First-principles data

- PbSn4S5 (I4), (100) surface, 13.7 Å film: HSE electron affinity 3.28 eV
- orthorhombic In₃ZnSr (Fmm2, #42): GGA-PBEsol density of states within about 0.4 eV of the Fermi level 0.303 states/eV per atom, shear modulus (Hill average) 25.49 GPa, Young's modulus (Hill average) 64.83 GPa, Poisson's ratio (Hill average) 0.272, longitudinal speed of sound in a polycrystal 3.524 km/s, transverse speed of sound in a polycrystal 1.973 km/s
- cubic IrFeTi₂ (Fm3̄m, #225), (110) slab, 4.3 Å thick: r²SCAN (remark: doubtful) density of states within about 0.2 eV of the Fermi level 1.051 states/eV per atom, spin polarisation near the Fermi level -41.43 %, largest spin moment on one atom 2.462 μB
- trigonal AlGa₅As₄Sb₂ (P3m1, #156), substitutional Zn impurity at the Ga site (site 1 of 5), 1-in-20 replacement: r²SCAN computed widest gap near the Fermi level 0.254 eV, computed gap between filled and empty levels 0.000 eV
- Ti3Ru2Pt (P4/mmm): r²SCAN volume 14.8 Å³/atom
- tetragonal Pd₅Hf₃ (P4/mmm, #123), substitutional Zn impurity at the Pd site (site 2 of 3), 1-in-20 replacement: r²SCAN lattice constant a 3.423 Å, lattice constant c 11.71 Å, mean distance from the doped site to its 10 nearest neighbours 2.786 Å, change in volume per atom -0.086 %
- rhombohedral Al₂In₂BAs₅ (R3m, #160), (112̄0) slab, 8.0 Å thick: TM ionization energy 5.07 eV
- TaMo3 (C2/m), (100) surface, 7.9 Å film: EAM (force field) (remark: doubtful) surface energy 2.52 J/m2
- monoclinic ZnRu₆Si₅ (C2/m, #12), neutral vacancy on the Si sublattice (site 2 of 3), calculated in a cell of 24 atoms: r2SCAN+SOC density of states within about 0.4 eV of the Fermi level 0.557 states/eV per atom
- SnAg₄Se₅, thin (001)-oriented layer, thickness of about 8 Å, with substitution of the outermost Sn by Ti: r²SCAN work function 5.89 eV
- NiAs-type SnCu (P63/mmc), Au substituting for Sn, 1 in 16: r²SCAN density of states within about 0.4 eV of the Fermi level 0.304 states/eV per atom
- monoclinic V₃TaB₄ (Cm, #8): PET-MAD-S 1.6 (machine-learned potential) transverse speed of sound in a polycrystal 5.148 km/s, elastic Debye temperature 792.3 K
- monoclinic Ga₃Co₇ (C2/m, #12): GGA-PBEsol longitudinal speed of sound in a polycrystal 5.634 km/s, transverse speed of sound in a polycrystal 2.672 km/s, elastic Debye temperature 401.1 K
- orthorhombic Pb₅S₄Te (Immm, #71), (100) slab, 8.5 Å thick: GGA-PBEsol computed smallest direct gap 0.637 eV
- Ba4CuZn (P4/mmm), (101) surface, 11.5 Å film: r²SCAN work function 2.44 eV
- tetragonal CoRhRu (I4mm, #107): GGA-PBEsol lowest optical phonon at the zone centre (negative if imaginary) 160.1 cm⁻¹